First-principles data

Compound & System & Functional & Remark & Boron-11 hyperfine tensor eigenvalue closest to zero [MHz] & Middle ¹¹B hyperfine tensor eigenvalue (ordered by magnitude) [MHz] & Principal ¹¹B hyperfine coupling constant with the largest absolute value [MHz] & Core spin-polarisation contribution to the ¹¹B Fermi contact term [MHz] \\
\hline
hexagonal boron nitride & O-vacancy pair (O(N)–V(B)), at the measured lattice, charge 0, spin 1, about C2v symmetry, nucleus: B with 3 N at 1.40 to 1.46 Å, 1.4 Å from the atom with the most spin, mean of 2 alike & DFT-HSE06 & in a test radical the isotropic part was over 25% off the all-electron value & 0.83 & -8.68 & -11.2 & 0.59 \\